Simulation summary

Crystal	Space group	Case	Method	Remark	Result
interstitially incorporated Li in amorphous Nb2O5	-	charge q = +1, average of all cells	PBEsol on r2SCAN geometries	not checked against measurements; a learned potential made the glass	energy barrier to migrate 10 Å from the most stable site 0.72 eV
amorphous InGaZnO4 generated with a cooling rate of 270 K/ps	-	In atom (bonded to 6 O at 2.11 to 2.28 Å), quenched, defect-free, sample ID 8	HSE06 on r2SCAN geometries	such values missed their lab check, which had only other elements; a learned potential made the glass	indium-115 quadrupolar coupling C_Q -191 MHz
gaseous Mo(acac)2	-	name: bis(acetylacetonato)molybdenum	ωB97M-V//ωB97X-D3(BJ)	-	ground-state 2S + 1 value 5
pristine NiO(100) surface	-	etch step *Ni + *OH + HBr(g) → *Ni-Br + H2O(g) (HBr turning OH into H2O; once the site has reacted with 1 HBr), cell area 1.38 nm²	r2SCAN+rVV10	no Hubbard U	equilibrium length of the newly formed Ni-Br bond in the optimized product structure 2.54 Å
cyclo[CH2CH2CH2CH2CH2]* → cyclo[CH2CH2CH2CH2CH]* + H* on Ir(211)	-	-	harmonic transition-state theory on RPBE//rev-vdW-DF2	the reactant is unbound in this method, so this means little	log10 of the rate constant of the forward reaction in s⁻¹ at 200 °C 5.9; log10 of the rate constant of the forward reaction in s⁻¹ at 300 °C 6.9; log10 of the rate constant of the forward reaction in s⁻¹ at 400 °C 7.6
AlMe2Cl adsorbed on bare bixbyite In2O3(111)	-	non-dissociative adsorption, θ = 0.56 nm⁻²	RPBE-D3//r2SCAN+rVV10	not checked against measurements	adsorption energy relative to half a free dimethylaluminum chloride molecule, [AlMe2Cl]2 -1.92 eV
dissociation of adsorbed CH3Br into CH3* and Br* on Si-terminated NbSi2(10-12)	-	-	rev-vdW-DF2	this method missed its lab check	energy barrier for the surface reaction from the adsorbed initial state 0.65 eV; E_TS − E(gas-phase reactant) 0.13 eV
a-SiO2 with 4.1 surface OH sites per nm²	-	band of the bend of OH bonded to Si (mixed with the Si-O stretch of OH bonded to Si; motion of the slab's own bonds; the lower in wavenumber of 2 such; one mode per cell) at the reacting site before the step O-H* + SiMe3Cl → O-SiMe2Cl* + CH4, simulation cell of 1.5 nm²	rev-vdW-DF2	not checked against measurements; one small patch, and a learned potential made the glass; less sure, as it couples to atoms that were held	infrared band strength per cell for out-of-plane polarisation 20 km/mol
Al4Ca	No. 139	Al excess of 0.2 at.%	r2SCAN + transition-state theory with r2SCAN vibrations	this method missed its lab check on diffusion in compounds; a lower path may exist	Arrhenius activation energy of the basal-plane mass-transport diffusion coefficient of Al (not the tracer coefficient) at 300 °C 1.01 eV; log10 D of Al (D in cm²/s, net transport, not tracer) at 100 °C, perpendicular to the c axis -16.5; log10 D of Al (D in cm²/s, net transport, not tracer) at 300 °C, perpendicular to the c axis -11.9; log10 D of Al (D in cm²/s, net transport, not tracer) at 400 °C, perpendicular to the c axis -10.5; basal-plane Arrhenius prefactor of the net-transport diffusivity of Al, not tracer 0.001 cm²/s; ΔV* for Al diffusion ⊥ c (net transport, not tracer) 0.05 atomic volumes
molybdenum (Mo)	No. 229	freestanding [110]-oriented nanowire, 0.79 nm in diameter,, 14 atoms per unit cell	r2SCAN	this method missed its lab check on elements' work functions; magnetic here, unlike the bulk, perhaps spuriously	Φ 3.70 eV
non-crystalline TiO2	-	one H2O molecule	PBE0-D3(BJ) on r2SCAN+rVV10 geometries	not checked against measurements; a learned potential made the glass; for the intact gas, which may also react with the glass	incorporation energy at the lowest-energy site (relative to the isolated gas species, negative if bound, median of 5 supercells) -0.69 eV
bare Ru(0001)	-	tetrakis(dimethylamido)molybdenum adsorbed, 1.01 nm² cell	r2SCAN+rVV10	crowded by its periodic images	adsorption energy for molecular (undissociated) adsorption, negative if favourable -4.40 eV
amorphous gallium zinc oxide with an atomic Ga:Zn ratio of 1:2	-	O atom (of a hydroxyl; neighbours Zn at 1.93 Å (which has 4 O), Zn at 2.01 Å (4 O); H at 0.970 Å; 0.97 Å from the defect) at interstitial H (charge +1; as a hydroxyl; nearest metals Zn at 2.5 Å, Zn at 2.7 Å, Zn at 2.8 Å, Ga at 2.8 Å and Ga at 3.1 Å)	r2SCAN ΔSCF	a learned potential made the glass; includes a lasting rearrangement of the glass; without the cell's charged background, about 0.2 eV higher per unit of positive charge	O 1s chemical shift in binding energy, referenced to the average of all O sites in the defect-free film 0.58 eV
β-Si3N4(0001) with 6.0 NH2 and 6.0 NH per nm²	-	etch step (*N)2Si(OH)2 + HCOOH(g) → (*N)Si(OCHO)(OH)2 + *NH (HCOOH breaking the Si-N back bond; once the site has reacted with 1 H2O; the site also has a dative bond to *NH2), 1.50 nm² cell	rev-vdW-DF2//r2SCAN+rVV10	not checked against measurements	E_ads of the reactant prior to reaction (more negative = stronger binding) -0.69 eV; E(product) − E(separated reactants) -0.88 eV
Gd-substituted Al0.83Sc0.17N in the zinc blende structure, with a Gd cation site fraction of 2.08%	-	no applied stress, one SQS realization with cell contents Al39Sc8GdN48	PBEsol	not checked against measurements	energy relative to the wurtzite-type (B4) structure 70.9 meV per formula unit
aqueous cleavage of the Si-H bond of Si(OH)-H on an edge of a ten-atom cage cut from silicon and capped with H, as on a (100) face (a cluster model of silicon) by HF2⁻	-	plus 3 explicit H2O, etchant conc. 1 M, proceeding associatively	PBE0-D3(BJ)/SMD//B3LYP-D4	this method missed its lab check; the change with temperature is unreliable	log₁₀(k_TST/s⁻¹) per bond (80 °C, [etchant] = 1 M) 0.4
amorphous Ga2O3 (a-Ga2O3)	-	Ga atom (neighbours O at 1.93, 1.98, 2.02 and 2.03 Å; nearest metal Ga at 2.72 Å; 1.66 Å from the defect) with the most spin in its sphere at an O vacancy (charge +1; the missing O was bonded to 3 Ga; nearest metals Ga at 1.7 Å, Ga at 1.7 Å, Ga at 2.5 Å, Ga at 3.1 Å and Ga at 3.1 Å)	r2SCAN	not checked against measurements; a learned potential made the glass; this method's Ga and In couplings were 30 to 70% too small in two measured radicals; the isotropic part lacks core polarization; this form is never the stable one in HSE06	a_iso for ⁶⁹Ga 2095 MHz; smallest-magnitude principal value of the ⁶⁹Ga hyperfine tensor 2041 MHz; ⁶⁹Ga hyperfine tensor eigenvalue of second-largest magnitude 2043 MHz; principal value of A(⁶⁹Ga) with the largest magnitude 2201 MHz
rutile germanium oxide	No. 136	migration of the C interstitial, path: the lowest for long-range travel along one line, charge +4	r2SCAN	not checked against measurements	diffusion energy barrier 1.29 eV; migration volume (positive if pressure raises the barrier) 0.4 Å³; strain derivative of the migration barrier for biaxial strain in the (001) plane (tensile positive) 148 meV/%; minimum strain derivative of the migration barrier over orientations, uniaxial stress along [100] (tensile strain positive) 2 meV/%; maximum strain derivative of the migration barrier over orientations, uniaxial stress along [100] (tensile strain positive) 77 meV/%
coherent epitaxial Ta film on Mg(0001)	-	-	r2SCAN+rVV10	this method missed its lab check on wetting	per-atom energy of deposited monolayer 1 relative to the unstrained bulk metal (negative if the film wets the substrate) 2.11 eV; differential formation energy per atom of monolayer 2 (reference: unstrained bulk metal) -0.15 eV; differential formation energy per atom of monolayer 3 (reference: unstrained bulk metal) 0.33 eV; γ(1 ML/substrate) − γ(bare substrate), with μ_metal = E_bulk 3.87 J/m2; per-atom atomization energy of the first adsorbed monolayer, to free atoms and the bare substrate 6.19 eV; burial energy per atom of the first monolayer, below the substrate's top layer -0.88 eV
SiC	F-43m	slip by 1/2[1-10] on (111), in the glide set	r2SCAN	not checked against measurements	unstable stacking fault energy γ_usf with relaxation only normal to the slip plane 9350 mJ/m²; fractional slip displacement at the energy maximum, relaxed only along the plane normal 0.5; peak restoring shear stress from the GSFE curve, normal-only relaxation 114.38 GPa
adsorbate-free Cu(100)	-	surface Cu atom (bonded to 8 Cu, and to 2 O of the adsorbate; 0.1 Å above the adsorbate-free surface's top heavy atom; one of 2 alike) beside reacted O3 (split into O (on Cu) and O2 (on Cu)), areal coverage of 0.99 per square nanometer	RPBE ΔSCF on r2SCAN+rVV10 geometries	other products may be lower	E_B(Cu 2p3/2) (E_F = 0, calibrated to one experimental line) 932.05 eV; Cu 2p3/2 core-level shift with respect to the substrate line -0.76 eV
individual Co ad-atom on Co(0001) whose topmost layer has one in four atoms replaced by Zn	-	-	RPBE	the same calculation in r2SCAN+rVV10 missed its lab check on metal adatoms; the added element's arrangement is assumed	adsorption energy relative to the free atom (negative = bound) -3.414 eV
otherwise hydrogen-terminated Si(110) surface	-	loss peak (mostly the Si-H stretch of SiH bonded to three Si) in the infrared difference spectrum (after less before, reacting groups only, field normal to the surface, 20 cm-1 line width) of the step SiH3Cl(g) → SiH3* + Cl* (at two bonded surface atoms (bare Si and bare Si)), simulation cell of 1.3 nm²	r2SCAN+rVV10	the product may have lower forms	wave number (harmonic) 2149 cm^-1
the aqueous reaction H3PO4 + H4O4Si2 (SMILES O[Si]1(O)O[SiH2]O1) → Si(OH)2(OSiH2OH)(OP(O)(OH)2)	-	undissociated molecules at 1 mol/L in pure water, no explicit solvent	LC-ωPBE-D3(BJ)/SMD//B3LYP-D4	checked against only a few measurements	ΔG of reaction (25 °C) -85.6 kJ mol⁻¹